* reaction Rh(CH2CHCH2)(CO)2(g) + 21/2 H2O2(g) → Rh(s) + 5 CO2(g) + 13 H2O(g): RPBE//rev-vdW-DF2 (remark: this method missed its lab check, putting depositions too far uphill) reaction energy (electronic) -34.29 eV, Δ$_r$G at 200 °C, p$_i$ = 1 bar for every gas -38.31 eV, Δ$_r$G at 300 °C, p$_i$ = 1 bar for every gas -39.12 eV, Δ$_r$G at 400 °C, p$_i$ = 1 bar for every gas -39.90 eV
* Mo(CO)6(g) → Mo(s) + 6 CO(g): rev-vdW-DF2 (remark: this method missed its lab check, putting depositions too far uphill) reaction energy (electronic) 5.08 eV, Δ$_r$G at 200 °C, p$_i$ = 1 bar for every gas 1.32 eV, Δ$_r$G at 300 °C, p$_i$ = 1 bar for every gas 0.61 eV, Δ$_r$G at 400 °C, p$_i$ = 1 bar for every gas -0.10 eV
* the reaction Mo((CH3)3CN)2(N(CH3)2)2(g) + 4 SiH2I2(g) → MoSi2(s) + 2 CH3C(CH2)CH3(g) + 2 SiI4(g) + 2 CH3NCH2(g) + 6 H2(g) + N2(g): optB88-vdW//rev-vdW-DF2 (remark: this method missed its lab check, putting depositions too far uphill) reaction energy (electronic) 2.67 eV, Δ$_r$G at 200 °C, p$_i$ = 1 bar for every gas -2.99 eV, Δ$_r$G at 300 °C, p$_i$ = 1 bar for every gas -3.99 eV, Δ$_r$G at 400 °C, p$_i$ = 1 bar for every gas -5.00 eV
* reaction 3 Ni(CH2CHCH2)2(g) + H2(g) + SiH4(g) → Ni3Si(s) + 6 CH3CHCH2(g): r²SCAN+rVV10//rev-vdW-DF2 (remark: this method missed its lab check, putting depositions too far uphill) reaction energy (electronic) -7.16 eV, Δ$_r$G at 200 °C, p$_i$ = 1 bar for every gas -7.90 eV, Δ$_r$G at 300 °C, p$_i$ = 1 bar for every gas -8.16 eV, Δ$_r$G at 400 °C, p$_i$ = 1 bar for every gas -8.41 eV
* the reaction RhH(PF3)4(g) + AlI3(g) + H2(g) → RhAl(s) + 4 PF3(g) + 3 HI(g): rev-vdW-DF2 (remark: this method missed its lab check, putting depositions too far uphill) reaction energy (electronic) 2.46 eV, Δ$_r$G at 200 °C, p$_i$ = 1 bar for every gas -0.72 eV, Δ$_r$G at 300 °C, p$_i$ = 1 bar for every gas -1.31 eV, Δ$_r$G at 400 °C, p$_i$ = 1 bar for every gas -1.89 eV
* reaction Ru(tmm)(CO)3(g) + 1/4 chd(g) → Ru(s) + 2/3 C6H6(g) + CH3CCH(g) + 3/2 CO2(g), chd: 1,3-cyclohexadiene, tmm: trimethylenemethane: rev-vdW-DF2 (remark: this method missed its lab check, putting depositions too far uphill) reaction energy (electronic) 0.14 eV, Δ$_r$G at 200 °C, p$_i$ = 1 bar for every gas -1.13 eV, Δ$_r$G at 300 °C, p$_i$ = 1 bar for every gas -1.38 eV, Δ$_r$G at 400 °C, p$_i$ = 1 bar for every gas -1.62 eV
* the reaction Ta(N(CH3)2)5(g) + 4 [Al(CH3)2Cl]2(g) + 2 H2(g) → Al3Ta(s) + Al(CH3)3(g) + 4 Al(CH3)Cl2(g) + 5 CH3NCH2(g) + 9 CH4(g): RPBE//rev-vdW-DF2 (remark: this method missed its lab check, putting depositions too far uphill) reaction energy (electronic) 2.07 eV, Δ$_r$G at 200 °C, p$_i$ = 1 bar for every gas -6.59 eV, Δ$_r$G at 300 °C, p$_i$ = 1 bar for every gas -8.29 eV, Δ$_r$G at 400 °C, p$_i$ = 1 bar for every gas -9.97 eV
* the reaction 3 MoH2Cp2(g) + 1/2 Si2H6(g) → Mo3Si(s) + 6 CpH(g) + 3/2 H2(g): r²SCAN+rVV10//rev-vdW-DF2 (remark: this method missed its lab check, putting depositions too far uphill) reaction energy (electronic) -0.56 eV, Δ$_r$G at 200 °C, p$_i$ = 1 bar for every gas -3.43 eV, Δ$_r$G at 300 °C, p$_i$ = 1 bar for every gas -4.06 eV, Δ$_r$G at 400 °C, p$_i$ = 1 bar for every gas -4.67 eV
* the reaction Ni(CH2CHCH2)2(g) + Si2H6(g) → NiSi2(s) + CH3CHCH2(g) + CH2CCH2(g) + 3 H2(g): r²SCAN+rVV10//rev-vdW-DF2 (remark: this method missed its lab check, putting depositions too far uphill) reaction energy (electronic) -1.26 eV, Δ$_r$G at 200 °C, p$_i$ = 1 bar for every gas -3.16 eV, Δ$_r$G at 300 °C, p$_i$ = 1 bar for every gas -3.52 eV, Δ$_r$G at 400 °C, p$_i$ = 1 bar for every gas -3.89 eV
* reaction Co(acac)2(g) + 2 SiH3Cl(g) → CoSi2(s) + 3 C2H2(g) + 4 CO(g) + 6 H2(g) + 2 HCl(g), acac: acetylacetonate: RPBE//rev-vdW-DF2 (remark: this method missed its lab check, putting depositions too far uphill) reaction energy (electronic) 11.54 eV, Δ$_r$G at 200 °C, p$_i$ = 1 bar for every gas 2.04 eV, Δ$_r$G at 300 °C, p$_i$ = 1 bar for every gas 0.37 eV, Δ$_r$G at 400 °C, p$_i$ = 1 bar for every gas -1.31 eV
* the reaction Sc(Me-amd)Cp2(g) + 2 [AlI3]2(g) + 5 H2(g) → Al3Sc(s) + AlCp(g) + CpH(g) + CH3NCCH2(g) + HCN(g) + 12 HI(g), Me-amd: N,N'-dimethylacetamidinate: RPBE//rev-vdW-DF2 (remark: this method missed its lab check, putting depositions too far uphill) reaction energy (electronic) 17.43 eV, Δ$_r$G at 200 °C, p$_i$ = 1 bar for every gas 10.79 eV, Δ$_r$G at 300 °C, p$_i$ = 1 bar for every gas 9.59 eV, Δ$_r$G at 400 °C, p$_i$ = 1 bar for every gas 8.41 eV
* reaction Ir(cod)Cp(g) + 13 HCOOH(g) → Ir(s) + 26 CO(g) + 43/2 H2(g), cod: 1,5-cyclooctadiene: RPBE//rev-vdW-DF2 (remark: this method missed its lab check, putting depositions too far uphill) reaction energy (electronic) 26.73 eV, Δ$_r$G at 200 °C, p$_i$ = 1 bar for every gas -1.31 eV, Δ$_r$G at 300 °C, p$_i$ = 1 bar for every gas -5.99 eV, Δ$_r$G at 400 °C, p$_i$ = 1 bar for every gas -10.70 eV
* reaction CO(g) → 1/2 C(s) + 1/2 CO2(g): r²SCAN+rVV10//rev-vdW-DF2 (remark: not checked against measurements) reaction energy (electronic) -1.33 eV, Δ$_r$G at 200 °C, p$_i$ = 1 bar for every gas -0.83 eV, Δ$_r$G at 300 °C, p$_i$ = 1 bar for every gas -0.73 eV, Δ$_r$G at 400 °C, p$_i$ = 1 bar for every gas -0.64 eV
* reaction Ta(CH3O)5(g) + 2 SiH2I2(g) → TaSi2(s) + 5 CO(g) + 15/2 H2(g) + 4 HI(g): rev-vdW-DF2 (remark: this method missed its lab check, putting depositions too far uphill) reaction energy (electronic) 12.63 eV, Δ$_r$G at 200 °C, p$_i$ = 1 bar for every gas 2.39 eV, Δ$_r$G at 300 °C, p$_i$ = 1 bar for every gas 0.68 eV, Δ$_r$G at 400 °C, p$_i$ = 1 bar for every gas -1.04 eV
* reaction Ti(N(CH3)2)4(g) + Si2H6(g) → TiSi2(s) + 4 CH3NCH2(g) + 5 H2(g): r²SCAN+rVV10//rev-vdW-DF2 (remark: this method missed its lab check, putting depositions too far uphill) reaction energy (electronic) 5.12 eV, Δ$_r$G at 200 °C, p$_i$ = 1 bar for every gas 0.08 eV, Δ$_r$G at 300 °C, p$_i$ = 1 bar for every gas -0.81 eV, Δ$_r$G at 400 °C, p$_i$ = 1 bar for every gas -1.70 eV
* the reaction 2 RuCp2(g) + 3 SiHCl3(g) + 13 H2(g) → Ru2Si3(s) + 10 C2H4(g) + 9 HCl(g): r²SCAN+rVV10//rev-vdW-DF2 (remark: this method missed its lab check, putting depositions too far uphill) reaction energy (electronic) 3.37 eV, Δ$_r$G at 200 °C, p$_i$ = 1 bar for every gas 2.22 eV, Δ$_r$G at 300 °C, p$_i$ = 1 bar for every gas 1.70 eV, Δ$_r$G at 400 °C, p$_i$ = 1 bar for every gas 1.22 eV
* reaction Ru(Me-amd)2(CO)2(g) + 1/3 Si3H8(g) → RuSi(s) + 2 CH3NCCH2(g) + 2 HCN(g) + 2 CO(g) + 13/3 H2(g), Me-amd: N,N'-dimethylacetamidinate: RPBE//rev-vdW-DF2 (remark: this method missed its lab check, putting depositions too far uphill) reaction energy (electronic) 6.06 eV, Δ$_r$G at 200 °C, p$_i$ = 1 bar for every gas -1.07 eV, Δ$_r$G at 300 °C, p$_i$ = 1 bar for every gas -2.31 eV, Δ$_r$G at 400 °C, p$_i$ = 1 bar for every gas -3.56 eV
* reaction NbH3Cp2(g) + 8 SiH3Cl(g) → NbSi2(s) + 2 cyclo[CH(SiH3)CHCHCHCH](g) + 4 SiCl2(g) + 21/2 H2(g): rev-vdW-DF2 (remark: this method missed its lab check, putting depositions too far uphill) reaction energy (electronic) 4.41 eV, Δ$_r$G at 200 °C, p$_i$ = 1 bar for every gas -0.56 eV, Δ$_r$G at 300 °C, p$_i$ = 1 bar for every gas -1.48 eV, Δ$_r$G at 400 °C, p$_i$ = 1 bar for every gas -2.42 eV
* reaction SiH3CH3(g) → SiC(s) + 3 H2(g): optB88-vdW//rev-vdW-DF2 (remark: not checked against measurements) reaction energy (electronic) 0.03 eV, Δ$_r$G at 200 °C, p$_i$ = 1 bar for every gas -1.17 eV, Δ$_r$G at 300 °C, p$_i$ = 1 bar for every gas -1.35 eV, Δ$_r$G at 400 °C, p$_i$ = 1 bar for every gas -1.53 eV
* reaction 3 Rh(acac)(CO)2(g) + 4/3 Si3H8(g) → Rh3Si4(s) + 3 CH3CCH(g) + 3 CH2CO(g) + 6 CO(g) + 23/6 H2(g) + 3 H2O(g), acac: acetylacetonate: rev-vdW-DF2 (remark: this method missed its lab check, putting depositions too far uphill) reaction energy (electronic) 7.55 eV, Δ$_r$G at 200 °C, p$_i$ = 1 bar for every gas -3.16 eV, Δ$_r$G at 300 °C, p$_i$ = 1 bar for every gas -5.19 eV, Δ$_r$G at 400 °C, p$_i$ = 1 bar for every gas -7.20 eV
* reaction Mo(s) + MoBr4(g) → 2 MoBr2(s): RPBE//rev-vdW-DF2 (remark: this method missed its lab check, putting depositions too far uphill) reaction energy (electronic) -1.09 eV, Δ$_r$G at 200 °C, p$_i$ = 1 bar for every gas 0.12 eV, Δ$_r$G at 300 °C, p$_i$ = 1 bar for every gas 0.36 eV, Δ$_r$G at 400 °C, p$_i$ = 1 bar for every gas 0.59 eV
* reaction TaF5(g) + 5/3 (CH3)3CNH2(g) → TaN(s) + 5/3 CH3C(CH2)CH3(g) + 1/3 N2(g) + 5 HF(g): r²SCAN+rVV10//rev-vdW-DF2 (remark: this method missed its lab check, putting depositions too far uphill) reaction energy (electronic) 5.72 eV, Δ$_r$G at 200 °C, p$_i$ = 1 bar for every gas 2.56 eV, Δ$_r$G at 300 °C, p$_i$ = 1 bar for every gas 1.97 eV, Δ$_r$G at 400 °C, p$_i$ = 1 bar for every gas 1.38 eV
* reaction Cu(dmap)2(g) → Cu(s) + 2 CH3N(CH3)CH2C(CH3)O(g) + H2(g), dmap: 1-dimethylamino-2-propoxide: optB88-vdW//rev-vdW-DF2 (remark: this method missed its lab check, putting depositions too far uphill) reaction energy (electronic) 0.39 eV, Δ$_r$G at 200 °C, p$_i$ = 1 bar for every gas -1.70 eV, Δ$_r$G at 300 °C, p$_i$ = 1 bar for every gas -2.07 eV, Δ$_r$G at 400 °C, p$_i$ = 1 bar for every gas -2.44 eV